At the HSE06 hybrid DFT level, SrCO3 in Imm2 shows a ΔE$_{f}$ of -2.34 eV per atom. Experimentally, SrCO3 (Pnma) has a formation enthalpy of -1220.1 kJ/mol (298 K).

At the HSE06 hybrid DFT level, YZn$_{3}$Cu$_{2}$ in Cmmm, orthorhombic shows a bulk modulus B$_{0}$ of 88 GPa.

At the r2SCAN meta-GGA level, ZnGa2STeSe2 in P1, No. 1 shows a m$_{e}$* of 0.18 m_0.

According to r2SCAN meta-GGA, RuPt$_{2}$CuAl$_{2}$ in P$\bar{4}$m2, tetragonal has a DOS near E$_{F}$ (about ±0.2 eV) of 0.605 states/eV per atom, a free-carrier plasma energy averaged over all directions of 2.938 eV, a free-carrier plasma energy in the ab plane of 3.297 eV, an unscreened plasma frequency along c of 2.040 eV, a ⟨ρλ⟩ (orientational average) of 20.21 10⁻¹⁶ Ω m² and a basal-plane resistivity scaling figure of merit (ρ$_{0λ}$) of 16.44 10⁻¹⁶ Ω m².

At the r2SCAN meta-GGA level, InGa$_{2}$NPAs in P1, triclinic shows a volume of 19.1 Å³ per atom.

According to HSE06 hybrid DFT, RbLiCdTe$_{2}$ in I$\bar{4}$m2, tetragonal has a theoretical minimum direct band gap of 2.242 eV.

According to LDA (VWN), PtCo$_{2}$Cu$_{3}$ in P$\bar{6}$m2, hexagonal has a magnetic moment per atom of 0.54 μB/atom.

At the HSEsol level, Mg$_{2}$Pt$_{2}$Ga in C2/m, monoclinic shows a volume of 17.0 Å³ per atom.

At the mBEEF level, CaMnRhP$_{2}$ in I$\bar{4}$m2, tetragonal shows a ΔE$_{f}$ of -0.80 eV per atom.

At the r2SCAN meta-GGA level, Ti$_{4}$IrRh in P4/mmm, tetragonal shows a lattice constant a of 3.055 Å, a lattice parameter c of 9.788 Å, a calculated density of 8.846 g cm⁻³ and an average nearest-neighbor distance ⟨d$_{NN}$⟩ of 2.679 Å.

At the HSE06 hybrid DFT level, YScCu$_{2}$ in P4/mmm, tetragonal shows a bulk modulus B$_{0}$ of 77 GPa.

According to rev-vdW-DF2, RbKLiAs in P2$_{1}$/m, monoclinic (remark: doubtful) has a directionally averaged hole effective mass (harmonic mean) of 3.753 m_0.